Computed values

PBEsol run on Ga4P2AsSb in P-42m, No. 111 (remark: doubtful: the gap is so narrow that the bands may be inverted) finished: mh* (harmonic average over directions) = 0.081 m₀
LDA run on Mg2GaAl3O8 in C2/m, No. 12, -2.4% equibiaxial strain in (100), other strain components zero (remark: doubtful) finished: mh* (harmonic average over directions) = 1.663 m₀
PBEsol run on Ga4Al2P5Sb in Cm, No. 8, +1.6% (010) biaxial strain finished: mh* (harmonic average over directions) = 0.187 m₀, total energy per atom referenced to zero strain = 5.378 meV/atom, average in-plane stress (σxx + σyy)/2 (tensile > 0) = 2.570 GPa
PBE+D3(BJ) run on AsTaF8 in Cmmm, at 1.5 GPa (remark: doubtful) finished: mh* (harmonic average over directions) = 2.228 m₀
r2SCAN+D3(BJ)-ATM+SOC run on KCuO in I4/mmm, No. 139 (remark: doubtful) finished: mh* (harmonic average over directions) = 4.681 m₀
PBEsol run on In4AlP5 in Imm2, No. 44, at 4 GPa finished: mh* (harmonic average over directions) = 0.197 m₀
r²SCAN run on HgZn7Te8 in Pm finished: mh* (harmonic average over directions) = 0.237 m₀
SCAN run on Sn3Ge3Si6N16 in P1, No. 1 (remark: doubtful) finished: mh* (harmonic average over directions) = 1.742 m₀
optB88-vdW run on CuBiSeCl2 in Cmcm (remark: doubtful) finished: mh* (harmonic average over directions) = 1.218 m₀
optB88-vdW run on SnSi11 in R3, No. 146 finished: mh* (harmonic average over directions) = 0.257 m₀
PBEsol run on AlB5N6 in R3, No. 146, at 6 GPa finished: mh* (harmonic average over directions) = 0.758 m₀
PBE run on HfTiO4 in P-421m, +1% uniaxial strain along [100] finished: mh* (harmonic average over directions) = 2.613 m₀, total energy per atom referenced to zero strain = 0.467 meV/atom, σ_uniaxial (tensile > 0) = 1.412 GPa
mBJ run on YLuAl2O6 in P-3m1, No. 164, +0.8% (10-10) biaxial strain finished: mh* (harmonic average over directions) = 1.716 m₀
PBE run on CdZn3Te4 in P3m1, No. 156 finished: mh* (harmonic average over directions) = 0.216 m₀
GFN1-xTB (tight binding) run on Sn2SiGe7C10 in C2, No. 5, shear strain of +1.5% between the [100] and [001] directions finished: mh* (harmonic average over directions) = 0.576 m₀, total energy per atom referenced to zero strain = 1.190 meV/atom, shearing stress (τ) = 2.046 GPa
r²SCAN run on AlNbO4 in P21/c finished: mh* (harmonic average over directions) = 1.607 m₀
LDA run on ScInN2 in P4/mmm finished: mh* (harmonic average over directions) = 0.502 m₀, Hill shear modulus = 128.9 GPa, Young's modulus (Voigt–Reuss–Hill average) = 321.1 GPa, elastic stiffness c11 = 409.2 GPa, elastic stiffness c12 = 96.12 GPa
PBE run on MgZnIn4O8 in F-43m, No. 216 (remark: doubtful) finished: mh* (harmonic average over directions) = 1.614 m₀
PBEsol run on Cs2LiVO4 in Cmc21, No. 36, -2% (001) biaxial strain (remark: doubtful) finished: mh* (harmonic average over directions) = 3.563 m₀
r²SCAN run on Al3As2Sb in P3m1, +1% biaxial strain in the (0001) plane, other dimensions held finished: mh* (harmonic average over directions) = 0.298 m₀, total energy per atom referenced to zero strain = 2.535 meV/atom, average in-plane stress (σxx + σyy)/2 (tensile > 0) = 1.600 GPa
PBE run on Cu3VSe2S2 in Cmm2, No. 35, +2.4% (010) biaxial strain finished: mh* (harmonic average over directions) = 0.697 m₀, total energy per atom referenced to zero strain = 5.176 meV/atom, average in-plane stress (σxx + σyy)/2 (tensile > 0) = 1.685 GPa
GLLB-SC run on PbSi3C4 in Amm2 finished: mh* (harmonic average over directions) = 0.398 m₀
r2SCAN+rVV10 run on PbCdS2 in Cm finished: mh* (harmonic average over directions) = 1.018 m₀
PBE run on Sc2AlN3 in C2/m finished: mh* (harmonic average over directions) = 0.424 m₀
PBEsol run on Zn5S4Te in I-4m2, No. 119, +1.5% (001) biaxial strain finished: mh* (harmonic average over directions) = 0.479 m₀, total energy per atom referenced to zero strain = 2.351 meV/atom, average in-plane stress (σxx + σyy)/2 (tensile > 0) = 1.228 GPa
LDA run on HfSi2O6 in C222, No. 21, at 2 GPa (remark: doubtful) finished: mh* (harmonic average over directions) = 1.868 m₀
TPSS run on Al5PAs4 in Cm, No. 8, fixed Ga5PAs4 cell finished: mh* (harmonic average over directions) = 0.275 m₀
PBE+D3(BJ) run on In6Ga2Se5S3 in Pm, No. 6, -0.8% (001) biaxial strain finished: mh* (harmonic average over directions) = 0.225 m₀, total energy per atom referenced to zero strain = 1.015 meV/atom, average in-plane stress (σxx + σyy)/2 (tensile > 0) = -0.713 GPa
PBE run on Pb3CdSe2Te2 in R3m, No. 160, shear strain of +2.25% between the [11-20] and [1-100] directions finished: mh* (harmonic average over directions) = 0.382 m₀, total energy per atom referenced to zero strain = 0.673 meV/atom, shearing stress (τ) = 0.236 GPa
PBEsol run on Sr3ZrTi2O9 in P-3m1, No. 164, shear strain of +2.25% between the [11-20] and [0001] directions (remark: doubtful) finished: mh* (harmonic average over directions) = 1.224 m₀
PBE run on SrBeO2 in Cmcm, No. 63 (remark: doubtful) finished: mh* (harmonic average over directions) = 1.375 m₀
PBEsol run on YGa2Al3N6 in P3m1 finished: mh* (harmonic average over directions) = 0.892 m₀